First-principles data

When the band of the antisymmetric B-H stretch of BH2 bonded to Ge and Si (one mode per cell) at the reacting site after the step BH3(g) + H* → BH2* + H2(g) (at a surface Ge atom next to Si) on Si(001)-(2×1):H surface (lateral cell size 2.4 nm²) is calculated with r2SCAN+rVV10 (remark: the product may have lower forms), the harmonic vibrational frequency is 2661 cm-1, the anharmonic wavenumber ν̃_anh (Morse approximation) is 2559 cm-1 and the harmonic band position after H → D exchange is 1989 cm-1.
When intact adsorbed O2 on bare β-Si3N4(0001) (coverage 0.67 per nm²) is calculated with r2SCAN on r2SCAN+rVV10 geometries (remark: the surface is metastable, as it has a lower form; at best metastable, as a reacted form is lower), the change in vacuum level on adsorption (after minus before) is 0.15 eV.
We ran r2SCAN with HSE06 band edges on a F interstitial defect (F_i) in HfZrO4 (space group Cmmm, #65) (optimal growth conditions for doping, F at -2.81 eV on a chemical-potential scale where the pure element is 0) (remark: a lower state may be missing; the host itself is unstable; the chemical potentials are unsure; not checked against measurements) and found that its formation energy in the -1 charge state with the Fermi level at the valence band maximum is 4.12 eV and its defect formation energy at mid-gap is 1.47 eV.
When C2H6 adsorbed on α-cristobalite SiO2(101) with 2.4 OSiMe3 and 2.4 OH per nm² (coverage 0.61 per nm², intact) is calculated with r2SCAN+rVV10 (remark: not checked against measurements; one of several forms of this termination), the adsorption energy, defined as E(adsorbate/surface) − E(surface) − E(free adsorbate) is -0.31 eV.